Task: estimate the PBE+D3(BJ) result for a nanosheet of ZrTe2 in P-3m1 (layer number N = 1).
Answer: work function φ 4.85 eV

Measurements on Ag (Fm-3m) find a work function of 4.26 eV (flagged relatively uncertain, photoemission).
Task: estimate the PBEsol result for the hcp Ag (10-10) surface (film 9.9 angstroms in thickness).
Answer: work function φ 4.54 eV

Q: What does rev-vdW-DF2 give for a nanosheet of 1T-TiSSe in P3m1 (2-layer) (remark: doubtful)?
A: The work function φ is 5.70 eV.

Q: What does PBE give for a (010) film of SnGeO4 (about 7 Å thick (on the ordered crystal's own axes), with Se for the outermost O)?
A: The work function φ is 4.88 eV.

Q: What does PBEsol give for the (010) surface of NaHfGa8 in C2/m (4.5 Å film)?
A: The work function φ is 3.95 eV.

Measurements on Pt (Fm-3m) find a work function of 5.65 eV (thermionic).
Q: What does PBE give for the (001) surface of Pt in Fm-3m (3.9 Å film)?
A: The work function φ is 5.79 eV.

Task: estimate the PBEsol result for a slab cut parallel to the (100) plane of Ni2MnGa (t_film ≈ 8 Å, surface ∥ parent {110}_tet, Sc replacing the outermost Mn).
Answer: work function φ 3.91 eV

Q: What does PBEsol give for the (10-10) surface of TiSe in P63/mmc (8.7 Å film)?
A: The work function φ is 3.90 eV.

Q: What does LDA give for the ZrMoN2 (11-20) surface in P-6m2 (film 4.5 angstroms in thickness)?
A: The work function φ is 3.84 eV.

Task: estimate the PW91 result for the SnSi4C3Ge2 (11-20) surface in P3m1 (film 6.9 angstroms in thickness).
Answer: work function φ 4.33 eV

Task: estimate the LDA result for a slab cut parallel to the (110) plane of CoFe (~12 Å thick, outermost Fe replaced by Pt).
Answer: work function φ 5.77 eV

Q: What does r2SCAN give for a (110) film of KHg2 (about 11 Å thick, with In for the outermost Hg)?
A: The work function φ is 3.14 eV.

Q: What does PBE give for the YNi2Ge2 (100) surface in I4/mmm (film 4.1 angstroms in thickness)?
A: The work function φ is 4.35 eV.

Q: What does PBEsol give for the PdNiSi2 (010) surface in Pmc21 (film 11.7 angstroms in thickness)?
A: The work function φ is 4.37 eV.

Task: estimate the LDA result for the CuIn2 (010) surface in C2/m (film 8.9 angstroms in thickness).
Answer: work function φ 4.14 eV

Q: What does PBE+D3(BJ) give for a sheet of HfTiSe4 in C2/m (2 layers)?
A: The work function φ is 5.29 eV.

In experiments on NiSi (Pnma), the work function is 4.82 eV.
Task: estimate the r2SCAN result for the ε-FeSi-type NiSi (001) surface (film 4.5 angstroms in thickness).
Answer: work function φ 4.73 eV

In the lab, Co (P63/mmc) shows a work function of 5 eV (approximate mid-value of reported values).
Task: estimate the PBEsol result for the alpha-Co (10-10) surface in P63/mmc (film 6.4 angstroms in thickness).
Answer: work function φ 4.85 eV

Q: What does PBEsol give for the (100) surface of HfZr2Ti3N6 in C2/m (4.7 Å film)?
A: The work function φ is 3.47 eV.

Q: What does PBE give for the TiPtSi (001) surface in Pnma (film 11.1 angstroms in thickness)?
A: The work function φ is 4.24 eV.

In the lab, NbN (phase not stated) shows a work function of 3.92 eV.
Q: What does PBEsol give for the (11-20) surface of WC-type NbN in P-6m2 (5.9 Å film)?
A: The work function φ is 4.09 eV.

In experiments on MoSi2 (I4/mmm), the work function is 4.5 eV (approximate mid-value of reported values).
Q: What does LDA give for the alpha-MoSi2 (001) surface in I4/mmm (film 11.8 angstroms in thickness)?
A: The work function φ is 4.64 eV.

Task: estimate the PBE result for the (100) surface of Sn6Ge3PbSi2 in C2 (13.3 Å film).
Answer: work function φ 4.45 eV

Task: estimate the PBE result for the Ni2GeSi (001) surface in P21/m (film 5.8 angstroms in thickness).
Answer: work function φ 4.34 eV

Q: What does PBE give for the HfPdSi (001) surface in Pnma (film 3.8 angstroms in thickness)?
A: The work function φ is 3.56 eV.

Task: estimate the PBEsol result for the (11-20) surface of LiFeN in P63mc (7.3 Å film) (remark: doubtful).
Answer: work function φ 3.46 eV

Q: What does optB88-vdW give for the Nb3CN2 (010) surface in Immm (film 8.8 angstroms in thickness)?
A: The work function φ is 3.59 eV.

Q: What does PBE+D3(BJ) give for the Na2Au3 (100) surface in Immm (film 4.8 angstroms in thickness)?
A: The work function φ is 4.53 eV.

Task: estimate the PBEsol result for a (010) film of IrPt (about 8 Å thick, with Ni for the outermost Ir).
Answer: work function φ 5.21 eV

Experiment gives Pt2Si (I4/mmm) a work function of 5.6 eV (approximate mid-value of reported values).
Task: estimate the PBEsol result for the (100) surface of Pt2Si in I4/mmm (9.9 Å film).
Answer: work function φ 5.17 eV

Q: What does LDA give for the TaW (010) surface in Cmm2 (film 9.2 angstroms in thickness)?
A: The work function φ is 4.62 eV.

Q: What does PBE give for the HfTiVN3 (010) surface in Imm2 (film 6.5 angstroms in thickness)?
A: The work function φ is 2.81 eV.